First-principles data

Compound & Case & Theory & Remark & Result \\
\hline
step *Ru(acac)3 → *Ru(CH$_3$C(O)CHC(CH$_2$)O)(acac)2 + *H on the (10-15) facet of ruthenium & acac: acetylacetonate & rev-vdW-DF2 & this method puts whole depositions too far uphill & energy change of the surface reaction, each species adsorbed on its own -0.81 eV \\
α-cristobalite SiO$_2$(101) surface with a single-silanol density of 4.9 nm⁻² & reaction O-Zr(C5H5)(NMe2)2* → O-ZrH(C5H5)(NMe2)* + MeN=CH2 (β-hydride elimination; following O-H* + ZrCp(NMe2)3 → O-Zr(C5H5)(NMe2)2* + HNMe2; the grafted Zr is bonded to one O of the surface), 1.63 nm² cell & RPBE//r²SCAN+rVV10 & not checked against measurements & energy change of reaction, final state = separated products 1.48 eV; E$_{rxn}$ to the isolated products, best site sampled 1.43 eV; ΔE$_r$ to the adsorbed product state, prior to desorption 1.33 eV; desorption energy of the gas-phase product 0.15 eV \\
reaction MoCl$_5$* + Al* → MoCl$_4$* + AlCl* on the Mo(110) surface & - & r²SCAN+rVV10//rev-vdW-DF2 & this method puts whole depositions too far uphill & energy change of the surface reaction, each species adsorbed on its own -0.97 eV \\
dissociation of adsorbed Ir(CH$_3$C(O)CC(CH$_3$)O)(C$_2$H$_4$)$_2$ into adsorbed Ir(C$_2$H$_4$)$_2$ and adsorbed CH$_3$C(O)CC(CH$_3$)O on Ir(111) & - & rev-vdW-DF2 & this method puts whole depositions too far uphill & energy change of the surface reaction, each species adsorbed on its own -0.45 eV \\
cyclo[C(O)CCHCH$_2$CCHCHCH$_2$]* → cyclo[CCCH$_2$CHCHCCH$_2$CH]* + O* on Rh(211) & - & r²SCAN+rVV10//rev-vdW-DF2 & not checked against measurements; the slab's lower magnetic state isn't used & energy change of the surface reaction, each species adsorbed on its own 0.00 eV \\
reaction N2H4* → 2 NH2* on Mo/N-terminated β-Mo2N(001) & - & optB88-vdW//rev-vdW-DF2 & not checked against measurements & energy change of the surface reaction, each species adsorbed on its own -2.28 eV \\